Simulation summary

We ran r²SCAN on Sr₂PdZnAl₆ [R3̄, No. 148] and found that its free-carrier plasma frequency is 3.33 eV, its rms Fermi velocity ⟨v_F²⟩^(1/2) is 6.90 ×10⁵ m/s, its ρ0λ product is 31.9 ×10⁻¹⁶ Ω m², its lowest Drude plasma frequency is 3.04 eV, its maximum plasma frequency is 3.46 eV and its ρλ along the most favorable axis is 29.8 ×10⁻¹⁶ Ω m².

When BaPd2In2 [C2/m] is calculated with r²SCAN, the unscreened Drude plasma energy is 4.36 eV, the smallest principal Drude plasma energy ħω_p is 3.29 eV, the lowest volume plasmon energy Ep is 9.51 eV, the plasmonic FOM (−Re ε/Im ε) at 633 nm is 0.67, the solar energy absorption of an opaque layer is 38 % and the visible transmittance T_vis at a film thickness of 10 nm is 39 %.

We ran r²SCAN on Ca₂InN₂ [C2/m, No. 12] and found that its elastic stiffness constant C11 is 138 GPa, its elastic stiffness constant C12 is 35.7 GPa, its elastic stiffness constant C13 is 39.7 GPa, its elastic stiffness constant C22 is 150 GPa, its elastic stiffness constant C23 is 49.5 GPa and its elastic stiffness constant C33 is 158 GPa.

When TlCaHfF₇ [Cmcm, No. 63] is calculated with r²SCAN, the mean atomic volume is 16.2 Å³ per atom.

When BaAg₂Zn₄ [I4/mmm, No. 139] is calculated with r²SCAN, the Fermi-level density of states is 0.28 per eV per atom.

We ran r²SCAN on Zr₂Ga₃Al₃ [Pmmm, No. 47] and found that its shear modulus G is 50.8 GPa, its tensile modulus is 131 GPa, its Poisson's ratio ν is 0.29, its mass per unit volume is 5.78 g/cc, its B is 106 GPa and its elastic anisotropy index Aᵁ is 0.18.

When WCrB2 [I41md] is calculated with r²SCAN (remark: metallic, and in good metals electrons carry most of the heat), the Pugh ratio (K/G) is 1.35, the P-wave velocity VP is 7.08 km/s, the S-wave velocity VS is 4.33 km/s, the mean acoustic wave velocity is 4.78 km/s, the θ_Debye is 673 K and the κph,min is 2.0 W/(m K).

We ran r²SCAN on Cs₂RbF₃ [Immm, No. 71] and found that its mean atomic volume is 25.6 Å³ per atom.

We ran r²SCAN on PtRhO₂ [R3̄m, No. 166] and found that its n(Pt 5d) per atom summed over filled states is 8.6, its EF-referenced center of mass of the occupied Pt 5d partial DOS is -2.68 eV, its n(Rh 4d) per atom summed over filled states is 7.3, its EF-referenced center of mass of the occupied Rh 4d partial DOS is -2.98 eV, its n(O 2p) per atom summed over filled states is 4.9 and its EF-referenced center of mass of the occupied O 2p partial DOS is -6.13 eV.

When Sr2LaSbO6 [P21/c] is calculated with r²SCAN, the electron DOS effective mass is 0.72 m₀, the conduction band effective density of states Nc at 300 K is 1.5e+19 cm⁻³, the energy offset of the second conduction band from the first is 0.10 eV, the hole effective mass is 4.5 m₀, the mdh* is 6.0 m₀ and the 300 K effective density of valence-band states NV is 3.7e+20 cm⁻³.

Measurements on W3Fe3N (Fd-3m) find a saturation moment per atom of 0.326 μB (eta-6 carbide type, polycrystal, 5 K, SQUID magnetometry). We ran r2SCAN+SOC on eta-W₃Fe₃N and found that its magnetization due to electron spin is 1.08 T.

We ran r²SCAN on NdCu₄Al₈ [I4/mmm, No. 139] and found that its Fermi-level density of states is 0.24 per eV per atom.